Calculations on SnPbMg₂Se₂Te₂ in P3m1 (2 + 2 superlattice) with HSE06 yield a mean electron mass of 0.37 m_e.

With HSE06, we obtain for TiGeO₄ in P2₁ (4 + 4 superlattice) a mean electron mass of 1.42 m_e.

Calculations on LaLuO₃ (lanthanum lutetium oxide) in P2/c (2 + 2 superlattice) with TPSS yield a mean electron mass of 1.76 m_e.

Calculations on ordered K₀.₅Na₀.₅YbSe₂ in P-3m1 (2 + 2 superlattice) with PBEsol yield a mean electron mass of 0.48 m_e.

Calculations on wurtzite magnesium sulfide in P6₃mc with TASK yield a mean electron mass of 0.32 m_e.

Calculations on ordered CuCNSe₀.₅S₀.₅ in P3m1 (1 + 1 superlattice) with HSE06 yield a mean electron mass of 0.50 m_e.

With HSE06, we obtain for ordered Cs₀.₅Rb₀.₅AgCdSe₂ in P-4m2 (1 + 1 superlattice) a mean electron mass of 0.19 m_e.

Calculations on PbTlSeBr in R3m with r2SCAN+rVV10 yield a mean electron mass of 0.46 m_e.

With r2SCAN-L, we obtain for CuCNS in P6₃mc a mean electron mass of 0.83 m_e.

With r2SCAN, we obtain for BeCd₂SSe₂ in Imm2 a mean electron mass of 0.16 m_e.

Calculations on A-type lutetium oxide in P-3m1 with r2SCAN yield a mean electron mass of 0.42 m_e.

With r2SCAN, we obtain for ordered La₂Se₁.₅S₁.₅ in Pm (1 + 1 superlattice) a mean electron mass of 0.55 m_e.